r2SCAN gives hexagonal Cs3AgO (P63/mmc) a formation energy of -0.69 eV/atom.

r2SCAN gives the neutral point defect N_i in tetragonal ordered Hf0.2Zr0.8N (I4/m) (pure-element reservoirs, 30-atom supercell) a formation energy of 2.33 eV.